rVV10 gives monoclinic C3H6N6O5 (P2_1/c, no. 14) (at 3 GPa) (remark: doubtful) an effective mass of electrons of 5.64 m0.
r2SCAN meta-GGA gives trigonal InAl3SbAs3 (P3m1, no. 156) (-2% biaxial strain in the (0001) plane) an effective mass of electrons of 0.11 m0.
HSE06+D3 gives C14H12F4I2N2 (P21/c) an effective mass of electrons of 2.22 m0.
r²SCAN+rVV10 gives Y4Al3N7 (R3m) an effective mass of electrons of 0.34 m0.
HSE06+D3 gives rhombohedral Bi2Te3 (R-3m) (+1.6% uniaxial strain along [0001]) an effective mass of electrons of 0.12 m0. Experiment gives unstrained Bi2Te3 (tetradymite, R-3m) an electron mass of 0.58 m_e (density-of-states).
r²SCAN+D3(BJ) gives tetragonal CSe2 (P4_2/mnm, no. 136) (at 3 GPa) (remark: doubtful) an effective mass of electrons of 0.65 m0.
HSE06 hybrid DFT predicts that cubic YGaO3 (Pm-3m, no. 221) has an effective mass of electrons of 0.49 m0.
TM gives rhombohedral MgCN2 (R-3m, no. 166) (-3% uniaxial strain along [0001]) an effective mass of electrons of 0.98 m0.
GGA-PBEsol predicts that orthorhombic ZnSiN2 (Pna21) has an effective mass of electrons of 0.33 m0.
WC gives monoclinic Ca2Si3O8 (C2/m, no. 12) an effective mass of electrons of 0.49 m0.
rVV10 gives triclinic C18H18Cl2N2O2 (P-1, no. 2) (remark: doubtful) an effective mass of electrons of 2.40 m0.
HSE06 hybrid DFT predicts that rhombohedral LaAlGa2O6 (R-3, no. 148) has an effective mass of electrons of 0.42 m0.